{"compound": "Ir2Rh (001)", "space_group": "I4_1/amd, No. 141", "system": "thickness t = 11.4 Å", "method": "r2SCAN", "work function [eV]": 5.4}
{"compound": "Na2TaVSe4", "space_group": "P-6m2, No. 187", "system": "I_Se defect (3-fold site), 1 in every 16 substituted", "method": "PBEsol+DMFT", "remark": "doubtful: the result may owe much to the strain of another method's geometry", "largest persistent d-electron local moment in the paramagnet [μ_B]": 2.627, "maximum instantaneous local moment of a d shell [μ_B]": 2.948}
{"compound": "La4Au3Ag", "space_group": "Pm, No. 6", "system": "Zn_Ag defect, 1 in every 4 substituted", "method": "r2SCAN", "energy of substitution [eV]": 0.0}
{"compound": "BaO4", "space_group": "C2/c", "system": "(100) surface, 4.9 Å film", "method": "HSE06", "remark": "doubtful: this k-mesh is coarse for a metal", "E_vac − E_CBM [eV]": 4.2}
{"compound": "LaZr2Ir2", "space_group": "I4/mmm, No. 139", "method": "PBEsol", "electronic DOS in a window of about ±0.4 eV centered on the Fermi energy [states/eV per atom]": 0.746}
{"compound": "L12 trinickel silicide", "method": "HSE06", "electronic DOS in a window of about ±0.4 eV centered on the Fermi energy [states/eV per atom]": 0.413}
{"compound": "Ba2Se3", "space_group": "P-1", "system": "(010) surface, 14.7 Å film", "method": "HISS", "theoretical E_g (direct) [eV]": 2.917}
{"compound": "Sc4Ni2GaGe4", "space_group": "C2/m, No. 12", "method": "r2SCAN", "Debye temperature from elastic constants [K]": 428.5}